Pd<sub>4</sub>Se in #114, (001) slab, 8.5 Å thick by r2SCAN => density of states N(E) averaged over approximately E<sub>F</sub> ± 0.2 eV 0.694 states/eV per atom
Pb4S3O, sheet by PBE => electron affinity (EA) 2.92 eV
HfZr in P-6m2, under +2% of biaxial strain in the (0001) plane by PBE => density of states N(E) averaged over approximately E<sub>F</sub> ± 0.4 eV 0.959 states/eV per atom
In<sub>4</sub>Se<sub>3</sub>S in #8, 2D slab, 1L nanosheet by TPSS (remark: doubtful) => electron affinity (EA) 4.26 eV
CN2Ta2W in Pm by r2SCAN => density of states N(E) averaged over approximately E<sub>F</sub> ± 0.4 eV 0.144 states/eV per atom
MoN in #194, P atom occupying a N lattice site, 1 in every 16 substituted by SevenNet-0 (machine-learned potential) => substitution energy 0.80 eV
In<sub>3</sub>As<sub>2</sub>Sb in #1, Zn atom occupying an In lattice site (site 4 of 6), 1 in every 12 substituted by PBEsol => a-axis length 4.312 Å, cell parameter along the b axis 7.652 Å, unit-cell parameter c 11.60 Å, doped-site bond distance d<sub>avg</sub>, averaged over the 4 nearest neighbours 2.548 Å, lattice volume change on a per-atom basis -2.254 %
HfPtSi in #62, (001) slab, 15.1 Å thick by PBE => E<sub>surf</sub> 2.34 J/m^2
Sc<sub>4</sub>AlInN<sub>6</sub> in #6 by PBEsol (remark: doubtful) => ⟨ε<sub>∞</sub>⟩ 9.214
PbSi<sub>5</sub>C<sub>6</sub> in #157 by LDA (remark: doubtful: it includes the strain energy of another functional's geometry) => E<sub>form</sub> 0.08 eV atom⁻¹
SnSb<sub>2</sub>S<sub>2</sub>Te<sub>2</sub> in #160 by optB88-vdW => E<sub>form</sub> -0.30 eV atom⁻¹
LiGaTe<sub>2</sub> in #160, Hg atom occupying a Li lattice site, 14.3% Hg-doped by PBE => a-axis length 4.454 Å, unit-cell parameter c 21.81 Å, doped-site bond distance d<sub>avg</sub>, averaged over the 4 nearest neighbours 2.882 Å, lattice volume change on a per-atom basis 1.957 %
Sc8AlInN10 in P2/m by LDA => polycrystalline shear wave velocity 5.654 km s⁻¹, elastic-constant Debye temperature T<sub>D</sub> 842.5 K
Cd2SeTe in R3m, Bi substituting for Se, 1 in 7 by PBEsol => total magnetic moment per cell 0.908 μB, largest local magnetic moment (spin contribution) 0.198 μB
D0a Cu<sub>3</sub>Al, (100) slab, 6.3 Å thick by LDA => vacuum work function 5.04 eV
MgY2Ge2 in P4/mbm, Ca substituting for Y, 1 in 12 by PBE => density of states N(E) averaged over approximately E<sub>F</sub> ± 0.4 eV 0.346 states/eV per atom
NbWS2Te2 in P-6m2, Re substituting for W, 1 in 4 by rev-vdW-DF2 => density of states N(E) averaged over approximately E<sub>F</sub> ± 0.4 eV 0.637 states/eV per atom
GaS in #166, 2D slab, 2 layers thick by PBE+D3(BJ) => ionisation energy 5.95 eV [measured: GaS (P63/mmc): ionisation energy = 6.5 eV]
NaGaSe2 in I4/mcm, (101) surface, 7.4 Å film by PET-MAD-S 1.6 (machine-learned potential) => E<sub>surf</sub> 0.51 J/m^2
Ni<sub>2</sub>TlS<sub>2</sub>, (101)-oriented film, ~7 Å thick, outermost S replaced by Se by r2SCAN+rVV10 => vacuum work function 4.52 eV
delta-WN in #187, (11-20) slab, 5.7 Å thick by PBEsol => vacuum work function 4.62 eV [measured: WN (phase not stated): work function = 5 eV (capacitor top electrode material)]
HfWO<sub>4</sub> in #65, (010) slab, 6.9 Å thick by LDA (remark: doubtful: it includes the strain energy of another functional's geometry) => E<sub>surf</sub> 1.22 J/m^2
BiSb<sub>3</sub>Se<sub>6</sub>, 2D slab by r2SCAN => ionisation energy 5.64 eV
Sc<sub>2</sub>AlN<sub>3</sub> in #36, (100) slab, 10.6 Å thick by LDA (remark: doubtful: it includes the strain energy of another functional's geometry) => E<sub>surf</sub> 1.78 J/m^2
AlPO<sub>4</sub> in #4, (001) slab, 9.0 Å thick by r2SCAN => electron affinity (EA) 3.88 eV
AuCu3-type LaBi<sub>3</sub>, (111) slab, 11.6 Å thick by vdW-DF2 => E<sub>surf</sub> 0.42 J/m^2
Hf2SSeTe2 in Cm, neutral Se vacancy (site 1 of 2), 24-atom cell by PBE+D3(BJ) => mean outward NN displacement Δr around the defect -0.007 Å, greatest distance moved by any host atom 0.056 Å
As<sub>2</sub>Si<sub>3</sub>O<sub>9</sub> in #176, 2D slab, 1L nanosheet by HSE06 => ionisation energy 7.85 eV
B1 YN, (001) slab, 4.9 Å thick by RPBE => electron affinity (EA) 2.02 eV
ZrPbPBr in #31, 2D slab, 1L nanosheet by PBE+D3(BJ) => cleavage energy 0.43 J/m^2
CuGaS<sub>2</sub> in #31, (100) slab, 5.7 Å thick by r2SCAN+D3(BJ)-ATM => ionisation energy 5.46 eV
rocksalt ZnO, neutral O vacancy, cell size N<sub>atoms</sub> = 32 by PBE+D3(BJ) => mean outward NN displacement Δr around the defect -0.075 Å, greatest distance moved by any host atom 0.075 Å